First-principles data

Calculations on the Ru adatom on pseudomorphic 2 ML Pd/W(110) with transition-state theory on r2SCAN+rVV10 (remark: not checked against measurements; the adatom is metastable, as it's lower once it enters or rearranges the surface; a lower route may have been missed; the added element's arrangement is assumed; the prefactor is assumed, and may be tenfold off) yield a site-exchange rate per path with a top-layer atom, 25 °C of 3.4 s⁻¹, a site-exchange rate per path with a top-layer atom, 100 °C of 890 s⁻¹, a site-exchange rate per path with a top-layer atom, 250 °C of 500000 s⁻¹ and a site-exchange rate per path with a top-layer atom, 400 °C of 1.7e+07 s⁻¹. Calculations on a single Ni adatom on a pseudomorphic monolayer Ni film on Cu(100) with transition-state theory on RPBE with PBEsol's prefactor (remark: not checked against measurements; the added element's arrangement is assumed; the prefactor is assumed, and may be tenfold off) yield a site-exchange rate per path with a top-layer atom, 25 °C of 1.5e+06 s⁻¹, a site-exchange rate per path with a top-layer atom, 100 °C of 3e+07 s⁻¹, a site-exchange rate per path with a top-layer atom, 250 °C of 9.1e+08 s⁻¹ and a site-exchange rate per path with a top-layer atom, 400 °C of 6e+09 s⁻¹.